DFT results

Crystal & Space group & System & Theory & Mean lateral strain ε_lat [%] \\
\hline
tetragonal Ni3Ga & I4/mmm & +1.5% uniaxial strain along [110] & r²SCAN & -0.573 \\
rhombohedral In3AlP4 & R-3m & -3% uniaxial strain along [0001] & r²SCAN & 1.059 \\
tetragonal Zr2TaMn3 & P4/mmm & -0.8% uniaxial strain along [001] & PBEsol & 0.215 \\
YSc2In2N5 & R3m & +0.75% uniaxial strain along [0001] & r²SCAN & -0.145 \\
hexagonal LiO & P6_3/mmc & -0.75% uniaxial strain along [1-100] & HSE06 & 0.152 \\
trigonal TiZr3S4Se4 & P3m1 & +0.5% uniaxial strain along [1-100] & HSE06+D3 & -0.091 \\
tetragonal Au3Mg & I4/mmm & +1% uniaxial strain along [001] & r²SCAN & -0.447 \\
rhombohedral Ge3Si3N8 & R3 & +3% uniaxial strain along [0001] & HSE06 & -0.567 \\
tetragonal CrFe5Al2 & I4/mmm & +2.4% uniaxial strain along [001] & PBEsol & -0.915 \\
rhombohedral SrFeBi2O6 & R3 & +2% uniaxial strain along [0001] & r²SCAN & -0.537 \\
trigonal SrPbZn2O2S2 & P3m1 & +2.4% uniaxial strain along [11-20] & r²SCAN+rVV10 & -0.820 \\
tetragonal Nb2CoCu & I4/mmm & -1.5% uniaxial strain along [110] & r²SCAN & 0.417 \\
rhombohedral AlAgF6 & R-3 & -3% uniaxial strain along [0001] & r²SCAN & 1.451 \\
δ-VPO5 & - & -1% uniaxial strain along [001] & r²SCAN & 0.448 \\
MoFeIr2 & P4/mmm & -2.4% uniaxial strain along [001] & r²SCAN & 0.733 \\
trigonal Zr2TiS4Se2 & P3m1 & +3% uniaxial strain along [11-20] & HSE06+D3 & -0.527 \\
tetragonal NaBiS2 & I4_1/amd & +1% uniaxial strain along [110] & PBEsol & -0.325 \\
trigonal Hf2TaS2Se4 & P3m1 & -1.6% uniaxial strain along [0001] & r²SCAN+rVV10 & 0.063 \\
hexagonal Y3RhAgPdGa3 & P-6 & +1.5% uniaxial strain along [11-20] & r²SCAN & -0.587 \\
hexagonal URhAl & P-62m & +2.25% uniaxial strain along [0001] & PBEsol & -0.978 \\
tetragonal Na2MnSnSe4 & I-4 & +1.2% uniaxial strain along [001] & PBEsol & -0.365 \\
Y9Al3SO2 & P-3m1 & -0.75% uniaxial strain along [0001] & r²SCAN & 0.212 \\
tetragonal PdIn5 & P4/mmm & -0.75% uniaxial strain along [110] & r²SCAN & 0.273 \\
hexagonal Mg4CuPdGe2 & P-6m2 & +1% uniaxial strain along [1-100] & r²SCAN & -0.414 \\
tetragonal MgPbP2 & I-42d & +1.6% uniaxial strain along [001] & HSE06 & -0.583 \\
tetragonal TiPt8 & I4/mmm & +1% uniaxial strain along [001] & r²SCAN & -0.391 \\
rhombohedral Cd3Hg2SSe4 & R3m & -1% uniaxial strain along [0001] & r²SCAN & 0.315 \\
1T-ZrTe2 & P-3m1 & +1.6% uniaxial strain along [1-100] & r²SCAN+D3(BJ) & -0.352 \\
NbC & P-6m2 & -0.8% uniaxial strain along [0001] & r²SCAN & 0.185 \\
trigonal TiPtSe2Te2 & P3m1 & +3% uniaxial strain along [1-100] & r²SCAN+D3(BJ) & -1.341 \\
tetragonal ZrNbW4Cr2N4 & I4mm & +2.4% uniaxial strain along [001] & r²SCAN & -0.514 \\
hexagonal Ni5Si & P-62m & +0.75% uniaxial strain along [11-20] & r²SCAN & -0.252 \\